Formula, Space group, Method, Volume [Å³/atom]
CuLaNi3Sc, "P3m1, no. 156", DFT (r2SCAN), 17.1
Br5Cs2GeI, "I4mm, no. 107", PET-OMat-S (machine-learned potential), 39.7